Calculated properties

the reaction Al(C2H5)3* → Al(C2H5)2* + C2H5* on Al-terminated RuAl(100) precovered with 11.2 F per nm² (1.07 nm² cell) was studied in harmonic transition-state theory on rev-vdW-DF2 (remark: this method missed its lab check on clean surfaces' barriers; the layer rearranges into a higher form than its reference, and a lower one may exist; any barrier to entering the layer is left out; may be too fast, as any rise to the separated fragments isn't counted), where its log10 γ (reaction probability per gas-phase collision with the surface, no blocking by the layer, 300 °C) equals 0.0.
the bond-breaking step NH3* → NH2* + H* on iodine-precovered molybdenum (321), 6.3 I nm⁻² (A = 1.11 nm²) was studied in harmonic transition-state theory on r²SCAN+rVV10//rev-vdW-DF2 (remark: the same calculation in rev-vdW-DF2 missed its lab check on clean surfaces' barriers; the barrier may be too high, as the path starts above the reactants' lowest state; the layer rearranges into a higher form than its reference, and a lower one may exist; any barrier to entering the layer is left out), where its log10 γ (reaction probability per gas-phase collision with the surface, no blocking by the layer, 300 °C) equals -2.4.
the reaction Rh(CH2CHCH2)(CO)2* → Rh(CO)2* + CH2CHCH2* on Rh(211) precovered with 7.5 CO per nm² (1.07 nm² cell) was studied in harmonic transition-state theory on RPBE//rev-vdW-DF2 (remark: the layer rearranges into a higher form than its reference, and a lower one may exist; may be too fast, as any rise to the separated fragments isn't counted), where its log10 γ (reaction probability per gas-phase collision with the surface, no blocking by the layer, 300 °C) equals -21.2.
Within harmonic transition-state theory on rev-vdW-DF2, SiH2I2* → SiHI2* + H* on F-precovered, Si-terminated TaSi2(10-12) (15.7 F/nm²) (A = 1.53 nm²) (remark: this method missed its lab check on clean surfaces' barriers; the layer has a lower arrangement that the search missed; the surface itself rearranges; the layer rearranges into a lower form than its reference; the search may have missed a lower arrangement of the layer; may include a further rebuilding of the surface) is found to have a log10 γ (reaction probability per gas-phase collision with the surface, no blocking by the layer, 300 °C) of -10.8.
the reaction Cu(Me-amd)* → Cu(CH3NC(CH3)NCH2)* + H* on Al-terminated θ-CuAl2(001) precovered with 15.7 Al per nm² (1.46 nm² cell, Me-amd: N,N'-dimethylacetamidinate) was studied in harmonic transition-state theory on RPBE//rev-vdW-DF2 (remark: the surface itself rearranges; no saddle was found on the path; may be too fast, as any rise to the separated fragments isn't counted), where its log10 of the reaction probability per gas-surface collision at 300 °C equals 0.0.
the reaction Ru(cod)(CO)3* → Ru(CO)3* + cod* on Ru(0001) precovered with 7.5 NH per nm² (1.59 nm² cell, cod: 1,5-cyclooctadiene) was studied in harmonic transition-state theory on rev-vdW-DF2 (remark: this method missed its lab check on clean surfaces' barriers; the layer has a lower arrangement that the search missed; only an estimate, as no saddle converged; may be too fast, as any rise to the separated fragments isn't counted), where its log10 γ (reaction probability per gas-phase collision with the surface, no blocking by the layer, 300 °C) equals 0.0.
the surface reaction SiH4_ad → SiH3_ad + H_ad on Si-terminated MoSi2(112) (tetragonal phase) in the presence of 6.5 coadsorbed Br per nm² (A = 1.24 nm²) was studied in harmonic transition-state theory on optB88-vdW//rev-vdW-DF2 (remark: the same calculation in rev-vdW-DF2 missed its lab check on clean surfaces' barriers; the layer has a lower arrangement that the search missed; the surface itself rearranges; the layer rearranges into a higher form than its reference, and a lower one may exist), where its log10 γ (reaction probability per gas-phase collision with the surface, no blocking by the layer, 300 °C) equals -6.6.
the reaction Al(C2H5)3* → Al(C2H5)2* + C2H5* on Al-terminated Al3Ti(110) precovered with 2.9 CH3CH(CH3)O per nm² (1.4 nm² cell) was studied in harmonic transition-state theory on r²SCAN+rVV10//rev-vdW-DF2 (remark: the same calculation in rev-vdW-DF2 missed its lab check on clean surfaces' barriers; the layer rearranges into a lower form than its reference; any barrier to entering the layer is left out; may be too fast, as any rise to the separated fragments isn't counted), where its log10 γ (reaction probability per gas-phase collision with the surface, no blocking by the layer, 300 °C) equals -0.6.
SiHCl3* → SiCl3* + H* on Cl-precovered, Si-terminated NbSi2(10-12) (9.1 Cl/nm²) (A = 1.53 nm²) was studied in harmonic transition-state theory on RPBE//rev-vdW-DF2 (remark: the layer has a lower arrangement that the search missed; the surface itself rearranges; counts from the reactant's rearranged layer; the top may be too high, as its layer is in a higher form than the reactant's; the search may have missed a lower arrangement of the layer; may include a further rebuilding of the surface; may be too fast, as any rise to the separated fragments isn't counted), where its log10 γ (reaction probability per gas-phase collision with the surface, no blocking by the layer, 300 °C) equals -30.7.
Ni(CH2CHCH2)2* → Ni(CH2CHCH2)* + CH2CHCH2* on H-precovered, Si-terminated NiSi2(111) (7.8 H/nm²) (A = 1.15 nm²) was studied in harmonic transition-state theory on optB88-vdW//rev-vdW-DF2 (remark: the same calculation in rev-vdW-DF2 missed its lab check on clean surfaces' barriers; may be too fast, as any rise to the separated fragments isn't counted), where its log10 γ (reaction probability per gas-phase collision with the surface, no blocking by the layer, 300 °C) equals 0.0.
the reaction Ni(dmap)2* → Ni(dmap)* + dmap* on Ni/Si-terminated NiSi(111) precovered with 3.9 CH3 per nm² (1.54 nm² cell, dmap: 1-dimethylamino-2-propoxide) was studied in harmonic transition-state theory on rev-vdW-DF2 (remark: this method missed its lab check on clean surfaces' barriers; the barrier may be far too high, as the path may not begin at the reactant's lowest pose; the saddle has no imaginary mode on a rigid slab; the layer rearranges into a higher form than its reference, and a lower one may exist; DFT didn't follow the whole path; may be too fast, as any rise to the separated fragments isn't counted), where its log10 γ (reaction probability per gas-phase collision with the surface, no blocking by the layer, 300 °C) equals -2.2.
the reaction Ni(iPr-dad)2* → Ni(iPr-dad)* + iPr-dad* on Al/Ni-terminated NiAl(110) precovered with 1.8 CH3CH(CH2)CH3 per nm² (1.64 nm² cell, iPr-dad: 1,4-diisopropyl-1,4-diazabutadiene) was studied in harmonic transition-state theory on optB88-vdW//rev-vdW-DF2 (remark: the same calculation in rev-vdW-DF2 missed its lab check on clean surfaces' barriers; any barrier to entering the layer is left out; DFT didn't follow the whole path; may be too fast, as any rise to the separated fragments isn't counted), where its log10 γ (reaction probability per gas-phase collision with the surface, no blocking by the layer, 300 °C) equals -2.5.
the reaction Co(acac)2* → Co(acac)* + acac* on Si-terminated CoSi2(111) precovered with 4.7 I per nm² (1.49 nm² cell, acac: acetylacetonate) was studied in harmonic transition-state theory on RPBE//rev-vdW-DF2 (remark: getting through the layer probably has a higher barrier; may be too fast, as any rise to the separated fragments isn't counted), where its log10 γ (reaction probability per gas-phase collision with the surface, no blocking by the layer, 300 °C) equals -23.2.
the reaction Si3H8* → SiH3SiHSiH3* + H* on Si-terminated tetragonal WSi2(112) precovered with 4.8 CH3 per nm² (1.24 nm² cell) was studied in harmonic transition-state theory on RPBE//rev-vdW-DF2 (remark: the barrier may be too high, as the path starts above the reactants' lowest state; the surface itself rearranges; the layer rearranges into a higher form than its reference, and a lower one may exist), where its log10 γ (reaction probability per gas-phase collision with the surface, no blocking by the layer, 300 °C) equals -25.9.
Within harmonic transition-state theory on rev-vdW-DF2, the reaction AlH3(N(CH3)3)* → AlH2(N(CH3)3)* + H* on Al/Rh-terminated RhAl(110) precovered with 15.8 Al per nm² (A = 1.01 nm²) (remark: this method missed its lab check on clean surfaces' barriers; the barrier may be too high, as the path starts above the reactants' lowest state; the surface itself rearranges; may be too fast, as any rise to the separated fragments isn't counted) is found to have a log10 of the reaction probability per gas-surface collision at 300 °C of 0.0.
the reaction Ir(EtCp)(chd)* → Ir(cyclo[CH2CHCHCHCHCH])(EtCp)* + H* on Ir(211) precovered with 7.7 NH per nm² (1.82 nm² cell, chd: 1,3-cyclohexadiene) was studied in harmonic transition-state theory on RPBE//rev-vdW-DF2 (remark: may be too fast, as any rise to the separated fragments isn't counted), where its log10 γ (reaction probability per gas-phase collision with the surface, no blocking by the layer, 300 °C) equals -32.6.